Within r2SCAN+rVV10, a 6-atom Mo cluster on α-cristobalite SiO2(101) with 4.9 Cl per nm² (remark: this method missed its lab check; reactions weren't searched for, so a lower one may exist) is found to have an energy of a surface-bond-breaking form relative to the ground-state intact form of -2.68 eV.